Computed values

compound  space group  system  method  result
Al2PAs  P-4m2  -  GFN1-xTB (tight binding)  elastic constant C44 44.14 GPa; νH 0.291; empirical-model Hv 5.054 GPa; polycrystalline longitudinal sound velocity 6.060 km/s; isotropic aggregate VS 3.289 km/s; elastic Debye temperature θD 393.2 K
rhombohedral Rh4SiAs  R-3m  -  PET-OMat-S (machine-learned potential)  elastic constant C44 100.1 GPa; νH 0.349; polycrystalline longitudinal sound velocity 5.439 km/s; isotropic aggregate VS 2.618 km/s; elastic Debye temperature θD 353.5 K
rhombohedral Ti4Cr2AlSn  R-3m  -  SevenNet-l3i5 (machine-learned potential)  elastic constant C44 19.68 GPa
tetragonal RuCu2Co2  I4/mmm  -  MACE-MPA-0 (machine-learned potential)  elastic constant C44 110.6 GPa
cubic MoRh3  Pm-3m  -  DFT-r2SCAN  elastic constant C44 189.7 GPa; νH 0.269; polycrystalline longitudinal sound velocity 6.510 km/s; isotropic aggregate VS 3.658 km/s; elastic Debye temperature θD 502.3 K
tetragonal NbTaSi2  P4/mmm  -  PET-MAD-S 1.6 (machine-learned potential)  elastic constant C44 20.56 GPa; νH 0.333; polycrystalline longitudinal sound velocity 5.276 km/s; isotropic aggregate VS 2.639 km/s; elastic Debye temperature θD 344.8 K
hexagonal NbSiC2  P63mc  -  PET-OMat-S (machine-learned potential)  elastic constant C44 42.11 GPa; νH 0.315; polycrystalline longitudinal sound velocity 7.714 km/s; isotropic aggregate VS 4.011 km/s; elastic Debye temperature θD 576.4 K
trigonal BaCa2Sb2  P-3m1  -  PET-OMat-S (machine-learned potential)  elastic constant C44 22.02 GPa
Ruddlesden–Popper Ba3Sn2O7  -  -  PET-OMat-S (machine-learned potential)  elastic constant C44 51.49 GPa
Hg2CdTe3  P3m1  -  MACE-MPA-0 (machine-learned potential)  elastic constant C44 11.42 GPa; νH 0.332; polycrystalline longitudinal sound velocity 2.833 km/s; isotropic aggregate VS 1.419 km/s; elastic Debye temperature θD 142.3 K
trigonal TiWC  P3m1  -  SevenNet-l3i5 (machine-learned potential)  elastic constant C44 83.48 GPa; νH 0.336; polycrystalline longitudinal sound velocity 5.619 km/s; isotropic aggregate VS 2.795 km/s; elastic Debye temperature θD 401.0 K
tetragonal LiAgCl2  I41/amd  -  PET-MAD-S 1.6 (machine-learned potential)  elastic constant C44 8.32 GPa; νH 0.368; polycrystalline longitudinal sound velocity 3.800 km/s; isotropic aggregate VS 1.738 km/s; elastic Debye temperature θD 216.3 K
trigonal MgCd3Zn2O6  P3m1  -  SevenNet-0 (machine-learned potential)  elastic constant C44 19.78 GPa
tetragonal YScInN3  I4mm  -  MACE-MPA-0 (machine-learned potential)  elastic constant C44 109.4 GPa; νH 0.234; polycrystalline longitudinal sound velocity 6.677 km/s; isotropic aggregate VS 3.934 km/s; elastic Debye temperature θD 548.8 K
tetragonal Ba2TiNbO6  P4/mmm  -  PET-OMat-S (machine-learned potential)  elastic constant C44 94.17 GPa
rhombohedral RbZn2BO3Cl2  R32  -  SevenNet-0 (machine-learned potential)  elastic constant C44 5.10 GPa; νH 0.313; polycrystalline longitudinal sound velocity 3.685 km/s; isotropic aggregate VS 1.923 km/s; elastic Debye temperature θD 226.8 K
tetragonal Ti2W2CN  I-4m2  -  PET-OMat-S (machine-learned potential)  elastic constant C44 61.16 GPa
InGaTe2  R3m  -  MACE-MPA-0+D3(BJ) (machine-learned potential)  elastic constant C44 13.95 GPa; νH 0.244
trigonal Sn3S2Se  P-3m1  on the lattice of Pb3S2Se  DFT-PBEsol  elastic constant C44 38.24 GPa; νH 0.223; polycrystalline longitudinal sound velocity 3.924 km/s; isotropic aggregate VS 2.344 km/s; elastic Debye temperature θD 258.9 K
hexagonal SrCaPt10  P6/mmm  -  PET-MAD-S 1.6 (machine-learned potential)  elastic constant C44 74.23 GPa; νH 0.304; polycrystalline longitudinal sound velocity 4.131 km/s; isotropic aggregate VS 2.192 km/s; elastic Debye temperature θD 276.2 K
tetragonal RuCoAl2  P4/mmm  -  MACE-MPA-0 (machine-learned potential)  elastic constant C44 117.3 GPa; νH 0.240; polycrystalline longitudinal sound velocity 6.954 km/s; isotropic aggregate VS 4.067 km/s; elastic Debye temperature θD 576.1 K
trigonal In2AlSb2As  P3m1  -  PET-OMat-S (machine-learned potential)  elastic constant C44 19.37 GPa
tetragonal HfSnSi2O8  I-4m2  -  MACE-MPA-0 (machine-learned potential)  elastic constant C44 85.29 GPa
NdIrGe3  I4mm  -  PET-OMat-S (machine-learned potential)  elastic constant C44 35.15 GPa; νH 0.326; polycrystalline longitudinal sound velocity 4.025 km/s; isotropic aggregate VS 2.044 km/s; elastic Debye temperature θD 251.0 K